DFT results

HSE06 hybrid DFT predicts that an Al atom (bonded to 3 O at 1.81 to 1.86 Å and 1 Hf at 2.99 Å; 1.6 Å from the defect's centre; 0.2 Å into the amorphous HfO2 from the interface) at an O vacancy (charge -1; spin moment 1 μB; 1.7 Å into the amorphous HfO2 from the interface) in a stack of amorphous HfO2/amorphous Al2O3 heterostructure (remark: one small model of the interface; includes a wider rearrangement of the stack) has an intrinsic-atomic-orbital (IAO) charge of Al (ground state) of 0.69 e. HSE06 hybrid DFT predicts that an Al atom (bonded to 6 O at 1.85 to 2.13 Å; 1.3 Å into the amorphous Al2O3 from the interface) in a stack of amorphous Al2O3/amorphous SiO2 heterostructure (remark: one small model of the interface) has an intrinsic-atomic-orbital (IAO) charge of Al (ground state) of 1.31 e. HSE06 hybrid DFT gives an Al atom (bonded to 3 O at 1.78 to 1.91 Å and 1 As at 2.34 Å; 0.6 Å into the amorphous Al2O3 from the interface) in a stack of Al2O3/In0.5Ga0.5As(001) stack (As-terminated substrate) (remark: one small model of the interface; the alloy is an ordered stand-in) an intrinsic-atomic-orbital (IAO) charge of Al (ground state) of 0.97 e. HSE06 hybrid DFT predicts that an Al atom (bonded to 1 O at 1.81 Å and 3 N at 1.89 to 1.91 Å; 0.8 Å into the Al0.25Ga0.75N from the interface at the Ga face (0001) of Al0.25Ga0.75N) in a stack of (0001) Al0.25Ga0.75N capped with Al2O3 (remark: one small model of the interface; the glass has partly ordered) has an intrinsic-atomic-orbital (IAO) charge of Al (ground state) of 1.15 e. HSE06 hybrid DFT predicts that an Al atom (bonded to 5 O at 1.79 to 2.15 Å; 2.0 Å into the amorphous Al2O3 from the interface at the Si face (0001) of 4H-SiC) in a stack of Al2O3 on 4H-SiC(0001) (remark: one small model of the interface) has an intrinsic-atomic-orbital (IAO) charge of Al (ground state) of 1.34 e. HSE06 hybrid DFT predicts that an Al atom (bonded to 4 O at 1.69 to 1.85 Å; 1.8 Å into the amorphous Al2O3 from the interface) in a stack of Al2O3/InAs(001) stack (In-terminated substrate) (remark: one small model of the interface) has an intrinsic-atomic-orbital (IAO) charge of Al (ground state) of 1.36 e.